Formula & Symmetry & Theory & Remark & Result \\
\hline
monoclinic CrO4W & C2/m & r2SCAN & - & crystallographic density Dx 7.95 g/cc; signed distance to the hull of all other phases (positive above) -24 meV/atom; cohesive energy Ec 6.15 eV per atom \\
TiVF6 & Fm-3m & r2SCAN+U & - & crystallographic density Dx 2.95 g/cc; signed distance to the hull of all other phases (positive above) -6 meV/atom \\
cubic Li3NNi & Pm-3m & PBEsol & the magnetic order is undecided & maximum local magnetic moment 0.27 μB; magnetisation μ0M 0.00 T; magnitude of the spin polarisation P at the Fermi energy 0.0 %; ferromagnetic stabilization energy relative to the lowest competing magnetic order 0.0 meV per magnetic atom \\
tetragonal MnRhSi2Th & P4_2/mmc & r2SCAN & - & ΔHf -0.9 eV per atom \\
orthorhombic GeO7Ta2 & F222 & PBE & - & crystallographic density Dx 5.95 g/cc; signed distance to the hull of all other phases (positive above) 37 meV/atom; cohesive energy Ec 6.61 eV per atom \\
tetragonal Br2Pt4Se3 & I-4m2 & HSE06 & - & theoretical smallest direct band-gap energy Eg,dir 1.57 eV \\
rhombohedral IrMg2Ru4Si3 & R-3m & r2SCAN & - & crystallographic density Dx 9.21 g/cc; cohesive energy Ec 5.52 eV per atom; electronic DOS g(EF) 0.55 per eV per atom \\
rhombohedral Ag3Lu3Se8Sn2 & R-3m & HSE06 & - & theoretical smallest direct band-gap energy Eg,dir 0.78 eV \\